TPSS gives Hf3VN4 (Imm2) an electronic DOS in a window of about ±0.2 eV centered on the Fermi energy of 0.426 states/eV per atom. DFT (PBE) gives HfZrIrP (Pm) (in the unit cell of HfZrCoP) an electronic DOS in a window of about ±0.2 eV centered on the Fermi energy of 0.642 states/eV per atom. DFT (r2SCAN) gives Ag6SbBi (P-6m2) (remark: doubtful) an electronic DOS in a window of about ±0.2 eV centered on the Fermi energy of 0.178 states/eV per atom. DFT (PBE) gives ZrMoN2 (P-3m1) (remark: doubtful) an electronic DOS in a window of about ±0.2 eV centered on the Fermi energy of 0.337 states/eV per atom. DFT (PBEsol) gives HfSiGe2 (P-4m2) an electronic DOS in a window of about ±0.2 eV centered on the Fermi energy of 0.540 states/eV per atom and an average v_F of 3.095 10⁵ m/s. DFT (LDA) predicts that Ga2PSb (R3m) ((0001) in-plane biaxial strain of -3%) has an electronic DOS in a window of about ±0.2 eV centered on the Fermi energy of 0.057 states/eV per atom, a strain energy of 21.34 meV/atom and an avg. in-plane stress (+ = tension) of -5.028 GPa. DFT (PBEsol) gives W3Nb3PtAg (Pmmm) (on the lattice of W3Mo3PtAg) an electronic DOS in a window of about ±0.2 eV centered on the Fermi energy of 0.946 states/eV per atom. DFT (PBEsol) predicts that an ultrathin sheet of TiPbSe2Te2 has an electronic DOS in a window of about ±0.2 eV centered on the Fermi energy of 0.505 states/eV per atom. MS2 predicts that SnReTe4 (P2/m) has an electronic DOS in a window of about ±0.2 eV centered on the Fermi energy of 0.511 states/eV per atom. DFT (PBEsol) gives an ultrathin sheet of TiSSe (in the unit cell of MoSSe) an electronic DOS in a window of about ±0.2 eV centered on the Fermi energy of 0.449 states/eV per atom. vdW-DF-C09 gives GaNb2AsS4 (P-3m1) (remark: doubtful) an electronic DOS in a window of about ±0.2 eV centered on the Fermi energy of 0.381 states/eV per atom. DFT (PBE) predicts that WMoN2 (P-6m2) has an electronic DOS in a window of about ±0.2 eV centered on the Fermi energy of 0.567 states/eV per atom.